Computed values

| crystal | symmetry | theory | DOS within ~0.2 eV of EF [states/eV per atom] | spin polarization around the Fermi energy [%] | maximum atom-resolved spin moment [Bohr magnetons] |
|---|---|---|---|---|---|
| WMn₃P₂As₂ | No. 6 | LDA | 0.705 | -7.74 | 1.755 |